Simulation summary

MgSi$_2$O$_5$ [P2/c] / DFT-r2SCAN / net magnetic moment μ: 0.0 μB per atom
YZr2Pt2CuSb4 [Cc] / DFT-r2SCAN / net magnetic moment μ: 0.0 μB per atom
NiCo$_3$B$_4$ [Pm] / DFT-r2SCAN / net magnetic moment μ: 0.0 μB per atom
Ta$_3$TiN$_4$ [Pm$\bar{3}$m] / DFT-r2SCAN / net magnetic moment μ: 0.0 μB per atom
SnPrKSe$_3$ [P3m1] / r2SCAN+rVV10 (remark: 4f moments left out) / net magnetic moment μ: 0.0 μB per atom
BiNd$_2$ [I4/mmm] / r2SCAN+rVV10 (remark: 4f moments left out) / net magnetic moment μ: 0.3 μB per atom
CrMgP$_2$O$_7$ [C2] / r2SCAN+U (remark: the magnetic order is undecided) / net magnetic moment μ: 0.0 μB per atom
Tc$_2$CrC$_2$ [P6$_3$/mmc] / DFT-PBEsol / net magnetic moment μ: 0.0 μB per atom
CaCdC$_2$N$_4$ [R$\bar{3}$m] / DFT-HSE06 / net magnetic moment μ: 0.0 μB per atom
ZnSi$_2$S [R3m] / r2SCAN+rVV10 / net magnetic moment μ: 0.0 μB per atom
Bi$_2$CdYBaLi$_5$Sb$_2$ [P3m1] / r2SCANh / net magnetic moment μ: 0.0 μB per atom
Cs6PdH2 [P-3m1] / r2SCAN+rVV10 (remark: the magnetic order is undecided) / net magnetic moment μ: 0.1 μB per atom
Pb$_{13}$Ga$_2$Y$_5$ [Pm] / DFT-r2SCAN / net magnetic moment μ: 0.0 μB per atom
NaGeB$_6$ [Cmce] / DFT-r2SCAN / net magnetic moment μ: 0.0 μB per atom
Pt$_2$CdCuO$_6$ [Cmmm] / r2SCAN+U / net magnetic moment μ: 0.0 μB per atom
GaZnDy [P6$_3$mc] / DFT-r2SCAN (remark: 4f moments left out) / net magnetic moment μ: 0.0 μB per atom